First-principles data

According to r2SCAN, AsBO3Sr3 (P6_3/mmc) has a density of 4.178 g/cm³, a mean distance to the nearest neighbour of 2.062 Å, a lattice constant a of 5.292 Å, a lattice constant c of 13.00 Å and a mean distance from the Sr site to its first shell of neighbours of 2.592 Å.

At the HSE06 level, Cs2FeF5 (P4/mmm) shows a density of 3.841 g/cm³, a mean distance to the nearest neighbour of 2.233 Å, a lattice constant a of 6.676 Å, a lattice constant c of 4.041 Å and a mean distance from the Fe site to its 4 nearest neighbours of 1.914 Å.

At the r2SCAN level, Br2Cl2Cs2Sn (I4/mmm) shows a density of 3.638 g/cm³, a mean distance to the nearest neighbour of 3.073 Å, a lattice constant a of 5.569 Å, a lattice constant c of 18.11 Å and a mean distance from the Sn site to its 6 nearest neighbours of 2.845 Å.

At the r2SCAN level, AgCd3Pt4 (I4/mmm) shows a density of 15.16 g/cm³, a mean distance to the nearest neighbour of 2.840 Å, a lattice constant a of 4.147 Å, a lattice constant c of 15.60 Å and a mean distance from the Ag site to its 12 nearest neighbours of 2.879 Å.

At the r2SCAN level, Ga2InPd4Sc (P4/mmm) shows a density of 9.411 g/cm³, a mean distance to the nearest neighbour of 2.748 Å, a lattice constant a of 4.496 Å, a lattice constant c of 6.328 Å and a mean distance from the In site to its 8 nearest neighbours of 2.751 Å.

According to r2SCAN, Ba2CrO5SSb (I4mm) has a density of 6.292 g/cm³, a mean distance to the nearest neighbour of 2.222 Å, a lattice constant a of 5.791 Å, a lattice constant c of 8.822 Å and a mean distance from the Sb site to its 5 nearest neighbours of 2.015 Å.

According to r2SCAN, MoZr4 (C2/m) has a density of 7.154 g/cm³, a mean distance to the nearest neighbour of 2.813 Å, a lattice constant a of 14.19 Å, a lattice constant b of 4.817 Å, a lattice constant c of 3.134 Å and a β of the conventional cell of 93.35 °.

According to r2SCAN, As2LiSb (I-42d) has a density of 4.379 g/cm³, a mean distance to the nearest neighbour of 2.573 Å, a lattice constant a of 6.107 Å, a lattice constant c of 11.33 Å and a mean distance from the Li site to its 4 nearest neighbours of 2.564 Å.

At the r2SCAN level, AlGaN2 (P3m1) (SL with (m, n) = (4, 4)) shows a density of 4.755 g/cm³, a mean distance to the nearest neighbour of 1.910 Å, a lattice constant a of 3.145 Å, a lattice constant c of 20.34 Å, a mean distance from Al to its 4 nearest neighbours of 1.904 Å and a mean distance from Ga to its 4 nearest neighbours of 1.936 Å.

According to r2SCAN, PdRu (R-3m) (remark: doubtful: two programs disagree under PBEsol) has a density of 12.19 g/cm³.

According to PBEsol, BaOs2O6 (P-31m) has a density of 7.603 g/cm³, a mean distance to the nearest neighbour of 2.025 Å, a lattice constant a of 5.332 Å, a lattice constant c of 5.445 Å and a mean distance from the Ba site to its 6 nearest neighbours of 2.671 Å.

At the r2SCAN+rVV10 level, rock-salt germanium monosulfide (Fm-3m) shows a density of 4.488 g/cm³, a mean distance to the nearest neighbour of 2.685 Å, a lattice constant a of 5.371 Å and a mean distance from the Ge site to its 6 nearest neighbours of 2.685 Å. In experiments on GeS (amorphous), the density is 3.31 g/cm³ (freshly precipitated powder).

At the r2SCAN level, Hf4O (Pm-3m) shows a density of 13.37 g/cm³, a mean distance to the nearest neighbour of 2.432 Å, a lattice constant a of 4.492 Å and a mean distance from the Hf site to its first shell of neighbours of 2.866 Å.

At the HSE06 level, InS2Y (R3m) shows a density of 4.287 g/cm³, a mean distance to the nearest neighbour of 2.833 Å, a lattice constant a of 3.968 Å, a lattice constant c of 22.83 Å and a mean distance from the Y site to its 6 nearest neighbours of 2.742 Å.

According to PBEsol, Co3LuScTi (C2/m) has a density of 8.440 g/cm³, a mean distance to the nearest neighbour of 2.561 Å, a lattice constant a of 8.752 Å, a lattice constant b of 6.087 Å, a lattice constant c of 6.919 Å and a β of the conventional cell of 108.3 °.

At the r2SCAN level, BrCl3CsOP (P1) shows a density of 2.946 g/cm³, a mean distance to the nearest neighbour of 2.147 Å, a lattice constant a of 5.869 Å, a lattice constant b of 5.979 Å, a lattice constant c of 6.692 Å and a mean distance from the P site to its first shell of neighbours of 1.474 Å.

According to HSE06, Al3As2GaPSb (P1) has a density of 3.966 g/cm³, a mean distance to the nearest neighbour of 2.446 Å, a lattice constant a of 5.749 Å, a lattice constant b of 5.749 Å, a lattice constant c of 7.032 Å and a mean distance from Ga to its 4 nearest neighbours of 2.493 Å.

At the r2SCAN level, AlGaInP3 (P6_3mc) shows a density of 3.808 g/cm³, a mean distance to the nearest neighbour of 2.396 Å, a lattice constant a of 3.955 Å, a lattice constant c of 19.60 Å and a mean distance from the P site to its 4 nearest neighbours of 2.433 Å.

According to r2SCAN, BCaCu3 (P4mm) has a density of 5.796 g/cm³, a mean distance to the nearest neighbour of 2.260 Å, a lattice constant a of 4.044 Å, a lattice constant c of 4.231 Å and a mean distance from the Cu site to its first shell of neighbours of 2.108 Å.

At the r2SCAN level, Ba2Br5 (Ibam) shows a density of 4.823 g/cm³, a mean distance to the nearest neighbour of 3.224 Å, a lattice constant a of 8.666 Å, a lattice constant b of 17.03 Å, a lattice constant c of 6.290 Å and a mean distance from the Br site to its first shell of neighbours of 3.611 Å.

At the r2SCAN level, Al4AsN2P (Pmm2) shows a density of 3.303 g/cm³, a mean distance to the nearest neighbour of 2.074 Å, a lattice constant a of 3.494 Å, a lattice constant b of 7.038 Å, a lattice constant c of 4.944 Å and a mean distance from the Al site to its first shell of neighbours of 2.129 Å.

At the r2SCAN level, RuCu4Al5 (P4/mmm) shows a density of 6.248 g/cm³, a mean distance to the nearest neighbour of 2.551 Å, a lattice constant a of 3.025 Å, a lattice constant c of 14.24 Å and a mean distance from the Cu site to its 14 nearest neighbours of 2.742 Å.

At the r2SCAN level, Cd3MgS3Se (R3m) shows a density of 4.367 g/cm³, a mean distance to the nearest neighbour of 2.507 Å, a lattice constant a of 8.320 Å, a lattice constant c of 10.21 Å, a mean distance from S to its 4 nearest neighbours of 2.530 Å and a mean distance from Se to its 4 nearest neighbours of 2.612 Å.

According to r2SCAN, Cd3CoO4 (Pmmm) has a density of 7.831 g/cm³, a mean distance to the nearest neighbour of 2.238 Å, a lattice constant a of 3.212 Å, a lattice constant b of 4.659 Å, a lattice constant c of 6.519 Å and a mean distance from the Co site to its 6 nearest neighbours of 2.220 Å.